Computed values

FrYPo2 (space group P63/mmc); HSE06 hybrid DFT; calculated direct band gap 1.88 eV; calculated band gap including spin-orbit coupling 0.86 eV; calculated min. direct gap (incl. SOC) 1.02 eV